{"formula": "Sc5InN6", "sg": "C2/m", "xc": "DFT (LDA)", "remark": "doubtful: the gap is so narrow that the bands may be inverted", "hole mass (harmonic mean over directions) [m_e]": 0.388}